{"formula": "BaMgZnGa₂", "sg": "No. 5", "xc": "GGA-PBEsol", "volume [Å³/atom]": 23}
{"formula": "Cu₂Te", "sg": "No. 63", "case": "+2% biaxial strain in the (010) plane, other dimensions held", "xc": "rVV10", "density of states within about 0.2 eV of the Fermi level [states/eV per atom]": 0.456, "energy relative to the unstrained cell [meV/atom]": 3.060, "mean in-plane stress, positive in tension [GPa]": 1.112}
{"formula": "Ba2PtHgN", "sg": "P4/mmm", "xc": "DFT-LDA", "theoretical band gap [eV]": 0.0}
{"formula": "Co7Ni2Cu", "sg": "P3m1", "xc": "r²SCAN", "magnetic moment [μB/atom]": 1.4}
{"formula": "Mn3CuAl4", "sg": "Pmmm", "case": "+2.4% biaxial strain in the (001) plane", "xc": "SevenNet-l3i5 (machine-learned potential)", "volume [Å³/atom]": 13}
{"formula": "NiGeO₃", "sg": "No. 63", "xc": "r²SCAN", "largest spin moment on one atom [μB]": 1.669}
{"formula": "Sc₄NiAu₂Ga", "sg": "No. 166", "xc": "GGA-PBEsol", "formation energy [eV/atom]": -0.7}
{"formula": "Ti₂FeCo", "sg": "No. 123", "xc": "DFT-LDA", "magnetic moment [μB/atom]": 0.0}
{"formula": "La₂PdAs₂", "sg": "No. 194", "case": "at 1 GPa", "xc": "PET-OMAD-S (machine-learned potential)", "volume [Å³/atom]": 24}
{"formula": "InGaAsSb", "sg": "No. 123", "xc": "HSE12", "density of states within about 0.2 eV of the Fermi level [states/eV per atom]": 0.410, "mean Fermi velocity [10⁵ m/s]": 10.48}
{"formula": "Ti4Pd3Au", "sg": "Pm", "case": "on the lattice of Zr4Pd3Au", "xc": "AM05", "density of states within about 0.2 eV of the Fermi level [states/eV per atom]": 1.403}
{"formula": "Hf5MnRh4", "sg": "P4/mmm", "xc": "r²SCAN+rVV10", "volume [Å³/atom]": 17}
{"formula": "Rb2SeI6", "sg": "Fm-3m", "xc": "SCAN", "volume [Å³/atom]": 42}
{"formula": "Hg3Mg5S7Se", "sg": "P3m1", "xc": "PET-MAD-S 1.6 (machine-learned potential)", "shear modulus (Hill average) [GPa]": 17.24, "Young's modulus (Hill average) [GPa]": 46.83, "elastic constant C11 [GPa]": 78.46, "elastic constant C12 [GPa]": 47.14, "elastic constant C13 [GPa]": 37.69, "elastic constant C33 [GPa]": 93.10}
{"formula": "ordered Zr₀.₇₅Ti₀.₂₅O₂", "sg": "No. 121", "case": "-0.8% biaxial strain in the (001) plane", "xc": "mBJ", "electron effective mass [m_e]": 3.27}
{"formula": "W₃C", "sg": "No. 62", "xc": "PET-OMat-S (machine-learned potential)", "lowest optical phonon at the zone centre (negative if imaginary) [cm⁻¹]": 16.20}
{"formula": "As₂TeSeBr₂", "sg": "No. 6", "xc": "PET-OMat-S+D3(BJ) (machine-learned potential)", "formation energy [eV/atom]": -0.4}
{"formula": "HfTiAg", "sg": "P4/mmm", "xc": "HSE", "remark": "doubtful: it includes the strain energy of another functional's geometry", "formation energy [eV/atom]": 0.0}
{"formula": "BaSr2CaZr2Ti2O12", "sg": "R3m", "xc": "GGA-PBEsol", "electron effective mass [m_e]": 0.90}
{"formula": "Cr₃Fe₅", "sg": "No. 65", "case": "+2% biaxial strain in the (001) plane", "xc": "GGA-PBEsol", "remark": "doubtful", "longest distance from Cr to its first shell of neighbours [Å]": 2.540, "strain normal to the (001) plane [%]": -2.410}
{"formula": "Ta5CoRu5Pt", "sg": "Imm2", "xc": "r²SCAN", "formation energy [eV/atom]": -0.4}
{"formula": "TiVGe₂", "sg": "No. 25", "case": "-1.5% biaxial strain in the (100) plane", "xc": "LAK", "density of states within about 0.2 eV of the Fermi level [states/eV per atom]": 0.601, "mean Fermi velocity [10⁵ m/s]": 4.228}
{"formula": "Mg₂Ni", "sg": "No. 140", "xc": "r²SCAN", "density [g/cm³]": 3.553, "mean distance to the nearest neighbour [Å]": 2.628, "lattice constant a [Å]": 6.161, "lattice constant c [Å]": 5.285, "shortest distance from Ni to another atom [Å]": 2.628, "measured": "Mg2Ni (hexagonal, P6222): density = 3.43 g/cm³ (calculated from unit cell)"}
{"formula": "Cs₂ScAgF₆", "sg": "No. 225", "xc": "HSE", "electron effective mass [m_e]": 0.58}